Computed values

crystal & symmetry & method & result \\
\hline
Sc-Cu-Sn compound ScCu$_{4}$Sn & F$\bar{4}$3m & DFT-r2SCAN & Fermi-level DOS including spin-orbit effects 0.64 per eV per atom \\
Hf-Au-Zn compound Hf$_{3}$Au$_{2}$Zn$_{4}$ & C2/m & DFT-r2SCAN & Fermi-level DOS including spin-orbit effects 0.61 per eV per atom \\
Ba-Pt-Au-Bi compound Ba$_{2}$PtAu$_{6}$Bi & C2/m & DFT-r2SCAN & Fermi-level DOS including spin-orbit effects 0.37 per eV per atom \\
rubidium rhodium plutonium sulfide RbRhPuS$_{3}$ & P2$_{1}$/m & r2SCAN+rVV10 & Fermi-level DOS including spin-orbit effects 0.58 per eV per atom \\
Sr$_{2}$Ir$_{4}$GeSb$_{3}$ & P$\bar{4}$m2 & DFT-r2SCAN & Fermi-level DOS including spin-orbit effects 0.40 per eV per atom \\
lanthanum iridium germanide LaIrGe$_{3}$ & I4mm & DFT-r2SCAN & Fermi-level DOS including spin-orbit effects 0.27 per eV per atom \\
Ce-Ru-Hg compound Ce$_{6}$Ru$_{2}$Hg & C2/m & DFT-r2SCAN & Fermi-level DOS including spin-orbit effects 1.64 per eV per atom \\
Ca2Pt3AlGe4 & P-4m2 & DFT-r2SCAN & Fermi-level DOS including spin-orbit effects 0.38 per eV per atom \\
Mg-Au compound Mg$_{2}$Au$_{3}$ & Fdd2 & DFT-r2SCAN & Fermi-level DOS including spin-orbit effects 0.27 per eV per atom \\
SrAgTe$_{2}$Se$_{4}$ & I$\bar{4}$2m & r2SCAN+rVV10 & Fermi-level DOS including spin-orbit effects 0.28 per eV per atom \\
potassium thallium silver chloride KTlAgCl$_{4}$ & Cmcm & r2SCAN+rVV10 & Fermi-level DOS including spin-orbit effects 0.36 per eV per atom \\
Ag2GaSn & P21/m & DFT-r2SCAN & Fermi-level DOS including spin-orbit effects 0.30 per eV per atom \\
ytterbium mercury fluoride YbHgF$_{4}$ & P4/mmm & DFT-r2SCAN & Fermi-level DOS including spin-orbit effects 0.96 per eV per atom \\
hafnium rhodium silicide HfRhSi$_{2}$ & Cmcm & DFT-r2SCAN & Fermi-level DOS including spin-orbit effects 0.46 per eV per atom; spin-orbit-corrected cohesive energy E$_{coh}$ 5.90 eV per atom \\
niobium telluride Nb$_{5}$Te$_{8}$ & C2/m & r2SCAN+rVV10 & Fermi-level DOS including spin-orbit effects 0.34 per eV per atom \\
iron tantalum selenide FeTa$_{2}$Se$_{4}$ & C2/m & DFT-r2SCAN & Fermi-level DOS including spin-orbit effects 0.26 per eV per atom \\
La-Pt-In compound La$_{3}$Pt$_{2}$In$_{3}$ & P$\bar{6}$2m & DFT-r2SCAN & Fermi-level DOS including spin-orbit effects 0.66 per eV per atom \\
Zr$_{2}$MnIr$_{2}$CuAl$_{2}$ & P$\bar{4}$m2 & DFT-r2SCAN & Fermi-level DOS including spin-orbit effects 0.46 per eV per atom; spin-orbit-corrected cohesive energy E$_{coh}$ 5.49 eV per atom \\
Ni-Ir-Cu compound Ni$_{7}$Ir$_{2}$Cu$_{2}$ & P$\bar{1}$ & DFT-r2SCAN & Fermi-level DOS including spin-orbit effects 0.94 per eV per atom; spin-orbit-corrected cohesive energy E$_{coh}$ 4.73 eV per atom \\
Po$_{2}$Se$_{3}$ & C2/m & r2SCAN+rVV10 & Fermi-level DOS including spin-orbit effects 0.31 per eV per atom \\
Sc$_{8}$Ge$_{3}$SbTe$_{4}$ & R$\bar{3}$m & DFT-r2SCAN & Fermi-level DOS including spin-orbit effects 0.21 per eV per atom \\
Ta-Ir-Zn compound Ta$_{3}$Ir$_{4}$Zn & P4/mmm & DFT-r2SCAN & Fermi-level DOS including spin-orbit effects 0.77 per eV per atom; spin-orbit-corrected cohesive energy E$_{coh}$ 6.78 eV per atom \\
Ti2NbBi & P4/mmm & DFT-r2SCAN & Fermi-level DOS including spin-orbit effects 0.75 per eV per atom \\
Ca-Cu-Sn compound Ca$_{2}$CuSn$_{6}$ & Amm2 & DFT-r2SCAN & Fermi-level DOS including spin-orbit effects 0.34 per eV per atom \\